Calculated properties

- orthorhombic TmCuS$_2$ in No. 62: r²SCAN elastic stiffness C44 28.6 GPa, elastic stiffness C55 47.0 GPa, elastic stiffness C66 29.8 GPa
- CoZn4 in I4/m: r²SCAN elastic stiffness C11 184 GPa, elastic stiffness C12 63.6 GPa, elastic stiffness C13 113 GPa, elastic stiffness C33 143 GPa, elastic stiffness C44 98.6 GPa, elastic stiffness C66 57.7 GPa
- monoclinic CaBiAuSe$_3$ in No. 11: r2SCAN+rVV10 elastic stiffness C44 9.9 GPa, elastic stiffness C55 8.4 GPa, elastic stiffness C66 59.2 GPa, elastic stiffness C15 -4.0 GPa, elastic stiffness C25 -2.7 GPa, elastic stiffness C35 -1.1 GPa
- monoclinic MnTiVSe$_2$S$_2$ in No. 8: r²SCAN elastic stiffness C44 38.9 GPa, elastic stiffness C55 33.2 GPa, elastic stiffness C66 43.2 GPa, elastic stiffness C15 -2.7 GPa, elastic stiffness C25 -2.0 GPa, elastic stiffness C35 -9.0 GPa
- La8AuGe5 in I-4: r²SCAN elastic stiffness C16 -3.8 GPa
- La2ZnPdO6 in R-3: r²SCAN elastic stiffness C11 260 GPa, elastic stiffness C12 140 GPa, elastic stiffness C13 124 GPa, elastic stiffness C33 210 GPa, elastic stiffness C44 60.9 GPa, elastic stiffness C14 -3.9 GPa
- Nb2V3Si4 in P21/c: r²SCAN elastic stiffness C44 104 GPa, elastic stiffness C55 102 GPa, elastic stiffness C66 137 GPa, elastic stiffness C15 0.8 GPa, elastic stiffness C25 -13.1 GPa, elastic stiffness C35 -0.7 GPa
- orthorhombic BaLa$_2$FeN$_4$ in No. 63: r²SCAN elastic stiffness C44 31.9 GPa, elastic stiffness C55 57.4 GPa, elastic stiffness C66 31.2 GPa
- orthorhombic Ti$_5$Si in No. 65: r²SCAN elastic stiffness C44 75.0 GPa, elastic stiffness C55 74.4 GPa, elastic stiffness C66 77.5 GPa
- tetragonal K$_2$UGeO$_6$ in No. 84: r²SCAN elastic stiffness C11 116 GPa, elastic stiffness C12 45.5 GPa, elastic stiffness C13 43.1 GPa, elastic stiffness C33 86.3 GPa, elastic stiffness C44 24.2 GPa, elastic stiffness C66 43.5 GPa
- orthorhombic Sc$_2$InSe$_4$ in No. 63: r²SCAN elastic stiffness C44 30.4 GPa, elastic stiffness C55 13.9 GPa, elastic stiffness C66 35.6 GPa
- CaMg6Ga in Amm2: r²SCAN (remark: elastically unstable) elastic stiffness C11 62.7 GPa, elastic stiffness C12 15.0 GPa, elastic stiffness C13 29.1 GPa, elastic stiffness C22 81.6 GPa, elastic stiffness C23 27.8 GPa, elastic stiffness C33 43.2 GPa
- orthorhombic Ti$_3$NiRh$_2$GaAl$_2$ in No. 38: r²SCAN elastic stiffness C44 78.9 GPa, elastic stiffness C55 93.7 GPa, elastic stiffness C66 92.5 GPa
- Ca2YRuO6 in Pc: r²SCAN elastic stiffness C11 231 GPa, elastic stiffness C12 119 GPa, elastic stiffness C13 87.0 GPa, elastic stiffness C22 272 GPa, elastic stiffness C23 91.8 GPa, elastic stiffness C33 215 GPa
- cubic TiCoRhAl in No. 216: r²SCAN elastic stiffness C11 294 GPa, elastic stiffness C12 140 GPa, elastic stiffness C44 123 GPa
- monoclinic CuIrS$_2$ in No. 12: r²SCAN elastic stiffness C44 57.3 GPa, elastic stiffness C55 34.9 GPa, elastic stiffness C66 57.2 GPa, elastic stiffness C15 38.2 GPa, elastic stiffness C25 15.1 GPa, elastic stiffness C35 3.5 GPa